{"formula": "CaAgCs2F6", "sg": "P4/mmm, no. 123", "xc": "r2SCAN", "Ag 4d partial density of states at the Fermi level per eV per Ag atom": 0.63, "Ca 3d partial density of states at the Fermi level per eV per Ca atom": 0.004, "F 2p partial density of states at the Fermi level per eV per F atom": 0.074}
{"formula": "Ni2H", "sg": "P-3m1, no. 164", "xc": "r2SCAN", "Ni 3d partial density of states at the Fermi level per eV per Ni atom": 1.58, "H 1s partial density of states at the Fermi level per eV per H atom": 0.033}
{"formula": "L12 Mg3In", "sg": "Pm-3m", "xc": "r2SCAN", "In 5s partial density of states at the Fermi level per eV per In atom": 0.059, "In 5p partial density of states at the Fermi level per eV per In atom": 0.64}
{"formula": "Rh2IrIn4", "sg": "R-3m", "xc": "r2SCAN", "Rh 4d partial density of states at the Fermi level per eV per Rh atom": 0.64, "Ir 5d partial density of states at the Fermi level per eV per Ir atom": 0.63, "In 5s partial density of states at the Fermi level per eV per In atom": 0.040, "In 5p partial density of states at the Fermi level per eV per In atom": 0.25}
{"formula": "Ir3GdRa4O12", "sg": "R-3m, no. 166", "xc": "r2SCAN", "Ra 6d partial density of states at the Fermi level per eV per Ra atom": 0.060, "Gd 5d partial density of states at the Fermi level per eV per Gd atom": 0.059, "Gd 4f partial density of states at the Fermi level per eV per Gd atom": 0.031, "Ir 5d partial density of states at the Fermi level per eV per Ir atom": 1.19, "O 2p partial density of states at the Fermi level per eV per O atom": 0.24}
{"formula": "Pd7LaAs2", "sg": "I4/mmm, no. 139", "xc": "r2SCAN", "La 5d partial density of states at the Fermi level per eV per La atom": 0.22, "La 4f partial density of states at the Fermi level per eV per La atom": 0.020, "Pd 4d partial density of states at the Fermi level per eV per Pd atom": 0.28, "As 4s partial density of states at the Fermi level per eV per As atom": 0.061, "As 4p partial density of states at the Fermi level per eV per As atom": 0.55}
{"formula": "AlNi20B14", "sg": "Fm-3m, no. 225", "xc": "r2SCAN", "Ni 3d partial density of states at the Fermi level per eV per Ni atom": 0.74, "Al 3p partial density of states at the Fermi level per eV per Al atom": 0.21, "B 2p partial density of states at the Fermi level per eV per B atom": 0.35}
{"formula": "Sr4Au9In13", "sg": "P-6m2", "xc": "r2SCAN", "Sr 4d partial density of states at the Fermi level per eV per Sr atom": 0.42, "Au 5d partial density of states at the Fermi level per eV per Au atom": 0.088, "In 5s partial density of states at the Fermi level per eV per In atom": 0.079, "In 5p partial density of states at the Fermi level per eV per In atom": 0.45}
{"formula": "Ga2Rh3Cr", "sg": "Cmmm, no. 65", "xc": "r2SCAN", "Cr 3d partial density of states at the Fermi level per eV per Cr atom": 1.52, "Rh 4d partial density of states at the Fermi level per eV per Rh atom": 0.75, "Ga 4s partial density of states at the Fermi level per eV per Ga atom": 0.015, "Ga 4p partial density of states at the Fermi level per eV per Ga atom": 0.097}
{"formula": "Zn5Cu3Y2", "sg": "P-4m2, no. 115", "xc": "r2SCAN", "Y 4d partial density of states at the Fermi level per eV per Y atom": 1.12, "Cu 3d partial density of states at the Fermi level per eV per Cu atom": 0.10, "Zn 3d partial density of states at the Fermi level per eV per Zn atom": 0.010}
{"formula": "Zn11MnLa", "sg": "C2/m, no. 12", "xc": "r2SCAN", "La 5d partial density of states at the Fermi level per eV per La atom": 0.55, "La 4f partial density of states at the Fermi level per eV per La atom": 0.075, "Mn 3d partial density of states at the Fermi level per eV per Mn atom": 0.52, "Zn 3d partial density of states at the Fermi level per eV per Zn atom": 0.006}
{"formula": "CuYLa", "sg": "I4mm, no. 107", "xc": "r2SCAN", "La 5d partial density of states at the Fermi level per eV per La atom": 1.46, "La 4f partial density of states at the Fermi level per eV per La atom": 0.11, "Y 4d partial density of states at the Fermi level per eV per Y atom": 0.99, "Cu 3d partial density of states at the Fermi level per eV per Cu atom": 0.17}
{"formula": "Bi2Au4Ba", "sg": "I4/mmm, no. 139", "xc": "r²SCAN+rVV10", "Ba 5d partial density of states at the Fermi level per eV per Ba atom": 0.43, "Au 5d partial density of states at the Fermi level per eV per Au atom": 0.077, "Bi 6s partial density of states at the Fermi level per eV per Bi atom": 0.040, "Bi 6p partial density of states at the Fermi level per eV per Bi atom": 0.46}
{"formula": "Ga3RhSr3", "sg": "C2/m, no. 12", "xc": "r2SCAN", "Sr 4d partial density of states at the Fermi level per eV per Sr atom": 0.54, "Rh 4d partial density of states at the Fermi level per eV per Rh atom": 0.52, "Ga 4s partial density of states at the Fermi level per eV per Ga atom": 0.037, "Ga 4p partial density of states at the Fermi level per eV per Ga atom": 0.83}
{"formula": "Sn3AlSr", "sg": "I4mm, no. 107", "xc": "r2SCAN", "Sr 4d partial density of states at the Fermi level per eV per Sr atom": 0.20, "Al 3p partial density of states at the Fermi level per eV per Al atom": 0.16, "Sn 5s partial density of states at the Fermi level per eV per Sn atom": 0.059, "Sn 5p partial density of states at the Fermi level per eV per Sn atom": 0.31}
{"formula": "La3PtIn11", "sg": "P4/mmm", "xc": "r2SCAN", "La 5d partial density of states at the Fermi level per eV per La atom": 0.51, "La 4f partial density of states at the Fermi level per eV per La atom": 0.14, "Pt 5d partial density of states at the Fermi level per eV per Pt atom": 0.22, "In 5s partial density of states at the Fermi level per eV per In atom": 0.084, "In 5p partial density of states at the Fermi level per eV per In atom": 0.28}